Computed values

formula	space group	system	functional	remark	ν_res, lowest resonant scattering frequency of phonons, sharp or broad, from phase shifts [THz]
rutile SnO2	P42/mnm	Sb on Sn's site, charge +1	r2SCAN + T-matrix	not checked against measurements; the defect's scattering is probably a little low; a charged defect's resonance can depend on the cell's size	7.6
4H-SiC	-	La on the C site (LaC), 4H, La on the C(h) site, relaxed off-center, q = +2, 1 unpaired electron	PBEsol (partly with r2SCAN force constants) + T-matrix	not checked against measurements; the defect's scattering is probably a little low; a charged defect's resonance can depend on the cell's size; leaves out scattering by the defect's spin or reorientation; from a small supercell, whose images affect the defect strongly; sensitive to a small gap between the defect's levels	2.5
MgO	Fm3̄m, No. 225	As interstitial defect (Asᵢ), net charge -1 e	PBEsol (partly with r2SCAN force constants) + T-matrix	not checked against measurements; the defect's scattering is probably a little low; a charged defect's resonance can depend on the cell's size	3.0
wurtzite AlN	P63mc	Co on Al's site, charge -1, 3 unpaired electrons	r2SCAN + T-matrix	not checked against measurements; the defect's scattering is probably a little low; a charged defect's resonance can depend on the cell's size; leaves out scattering by the defect's spin or reorientation	4.9